Simulation summary

[RPBE//rev-vdW-DF2] reaction Al(hfac)(CH3)2* → Al(CH3)2* + hfac* on Ru(0001), hfac: hexafluoroacetylacetonate (remark: only an estimate, as no saddle converged; further bonds break past the saddle): ETS − E(gas-phase reactant) = 1.02 eV